Computed values

In2Al5As4P3 (#160), ε_biax = +1% in the (0001) plane, all other strains zero by DFT-PBEsol (remark: doubtful) -> static permittivity 12.4
Ga3ScO6 (#148) by DFT-PBEsol -> static permittivity 36.2